Crystal	Space group	System	Method	Remark	Result
RbKAu₂C₄	I4/mmm, #139	-	GGA-PBEsol	doubtful	effective mass of electrons 0.46 m₀
In₃GaAs₂NSb	Cm, #8	-	HSE	doubtful: it includes the strain energy of another functional's geometry	formation energy referenced to the Cm phases of In₃GaAs₃Sb and In₃GaN₃Sb 144.9 meV atom⁻¹
RbIrTe₂	P6₃/mmc, #194	keeping the CsIrTe₂ lattice	HSE	-	calculated direct band gap 1.545 eV
Bi2Si2O7	C2/m	at 6 GPa	HSE	-	calculated direct band gap 3.776 eV
Ti2Mo	I4/mmm	-	OFR2	-	calculated band gap Eg 0.00 eV
AgCu₃Al₄	Cmmm, #65	-	HSE12s+SOC	-	mean density of states in a window of roughly ±0.2 eV centred on EF 0.222 states/eV per atom
TiTaAlC	P6̄m2, #187	-	LAK	doubtful: it includes the strain energy of another functional's geometry	ΔEf -0.71 eV/atom
Ir₃Zn	Pmmm, #47	-	GGA-PBEsol	-	lowest optical phonon frequency at Γ (imaginary shown as negative) 120.9 1/cm; electron-phonon mass enhancement parameter λ 0.354; conduction-electron mean free path at 300 K 6.173 nm
CsRbGeCl₄	I4mm, #107	-	LDA	-	cell volume per atom 30.1 Å³ per atom
CsLiOsO₄	I4̄, #82	-	DD-RSH-CAM	-	calculated direct band gap 4.864 eV
Ba₂PdO₄	Cmmm, #65	-	HSE	-	calculated band gap Eg 1.68 eV
GaAlInBP4	Pm	-	GGA-PBEsol	-	cell volume per atom 18.8 Å³ per atom
PbGeO₄	I4₁md, #109	-	r2SCAN+rVV10	-	ΔEf -1.37 eV/atom
HfRh₂Co	P4/mmm, #123	-	HSE	-	magnetic moment per atom 0.66 μB per atom
SrAl₂C₂	P3̄m1, #164	(0001) in-plane biaxial strain of -1%	LAK	-	cell volume per atom 14.0 Å³ per atom
CsK₂Au₃	P4/mmm, #123	-	GGA-PBEsol	-	isotropic shear modulus μ (Hill approximation) 8.15 GPa; modulus of elasticity (Hill average) 21.20 GPa; C11 26.04 GPa; C12 13.57 GPa; C13 15.40 GPa; C33 19.85 GPa
MgTaCo₂	P4/mmm, #123	+1.6% biaxial strain in (001), no Poisson relaxation	HISS	-	magnetic moment per atom 0.58 μB per atom
SrCaNI	R-3m	-	DD-r2SCANH	-	calculated band gap Eg 3.80 eV
Sc₂TaPt₃	Immm, #71	-	HSE	-	mean density of states in a window of roughly ±0.2 eV centred on EF 0.321 states/eV per atom
MgHf₂C	P6₃/mmc, #194	-	MS-B86bl	-	ΔEf -0.51 eV/atom
Ta₂Mo₂CN	Pm, #6	-	GGA-PBEsol	-	resistivity ρ at 300 K 17.8 micro-ohm cm
BaTi₂N₃	Immm, #71	-	HSE	-	ΔEf -1.42 eV/atom
BeMg₃TeS₃	Cm, #8	-	r²SCAN	-	D_calc 2.782 g/cm3; mean distance to the closest neighbouring atom 2.342 angstrom; lattice parameter along the a axis 13.58 angstrom; unit-cell parameter b 3.977 angstrom; c lattice constant 6.862 angstrom; β angle of the conventional unit cell 100.1 deg
MgMo₂Au₃	P4/mmm, #123	-	HSE	-	calculated band gap Eg 0.00 eV
Co2CuSi2	P4/mbm	-	GGA-PBEsol	-	mean density of states in a window of roughly ±0.2 eV centred on EF 0.307 states/eV per atom; isotropic shear modulus μ (Hill approximation) 94.42 GPa; modulus of elasticity (Hill average) 247.4 GPa; C11 315.6 GPa; C12 190.1 GPa; C13 130.8 GPa
SrMg₂PtPb	I4mm, #107	-	r2SCAN+SOC	-	ΔEf -0.61 eV/atom
Ti₂Ga	Immm, #71	-	HSE	-	calculated band gap Eg 0.00 eV
Cs₂ZnSnCl₆	Fm3̄m, #225	-	r²SCAN	-	cell volume per atom 29.3 Å³ per atom
Fe₄Al₃Ge	Im3̄m, #229	-	RPA@PBEsol	doubtful: it includes the strain energy of another functional's geometry	ΔEf -0.19 eV/atom
HfZr₃N	Pm3̄m, #221	-	BEEF-vdW	-	cell volume per atom 18.9 Å³ per atom
PbSi₄C₃Ge₂	Cm, #8	-	r²SCAN	-	D_calc 5.425 g/cm3; mean distance to the closest neighbouring atom 2.023 angstrom; lattice parameter along the a axis 11.32 angstrom; unit-cell parameter b 3.505 angstrom; c lattice constant 8.725 angstrom; β angle of the conventional unit cell 117.7 deg
CdMg₃STe₃	R3m, #160	-	GGA-PBEsol	-	harmonic mean of the directional hole effective masses 0.372 m₀; isotropic shear modulus μ (Hill approximation) 13.30 GPa; modulus of elasticity (Hill average) 36.05 GPa; C11 64.78 GPa; C12 34.40 GPa